Calculated properties

| Crystal | Symmetry | System | Method | Remark | γ_surf [J m-2] |
|---|---|---|---|---|---|
| Zn2Pt2Ba | I4/mmm, tetragonal | (100) surface, d_slab = 10.8 Å | AM05 | doubtful: it includes the strain energy of another functional's geometry | 1.17 |